Simulation summary

tetragonal Nb2Al [I4/mcm], V_Nb^{0} center, simulation box of 24 atoms by GGA-PBEsol -> mean density of states in a window of roughly ±0.4 eV centred on E_F 0.775 states/eV per atom
SnW2MoS8 [Pmm2], I substituting for S (next to 1 Mo and 2 W), 1 in 16 by HSE06+D3(BJ) -> mean density of states in a window of roughly ±0.4 eV centred on E_F 0.146 states/eV per atom
hexagonal MoReSn2S8 [P-6m2] by TASK -> mean density of states in a window of roughly ±0.4 eV centred on E_F 0.198 states/eV per atom
cubic NbO (niobium(II) oxide) [Pm-3m], W_Nb center, 16.7% W doping by BEEF-vdW -> mean density of states in a window of roughly ±0.4 eV centred on E_F 0.502 states/eV per atom